Computed values

Calculations on GaMo₄Te₈ in F-43m, #216 with r²SCAN+rVV10 yield a Ga 4s electron count per atom (filled states) of 1.2, a DOS-weighted average of E − E_VBM over occupied Ga 4s states of -7.30 eV, a Ga 4p electron count per atom (filled states) of 2.0, a Mo 4d electron count per atom (filled states) of 5.4, a DOS-weighted average of E − E_VBM over occupied Mo 4d states of -2.08 eV and a Te 5s electron count per atom (filled states) of 1.7.